Calculated properties

When the (001) facet of monoclinic CdCu2GeS3Te [Cm, #8] is calculated with r²SCAN, the surface energy is 0.32 J/m².